First-principles data

BiSi$_{15}$ (P-1), near configuration
functional: DFT-r2SCAN
shortest Bi–Bi distance: 2.924 Å